Simulation summary

ωB97M(2) with measured sublimation enthalpies predicts that the reaction WO2Cl2(g) + 3/2 N2H4(g) → W(s) + 3/2 N2(g) + 2 HCl(g) + 2 H2O(g) (remark: the same calculation in ωB97M-V missed its lab check) has an enthalpy of reaction at 298 K of -0.62 eV.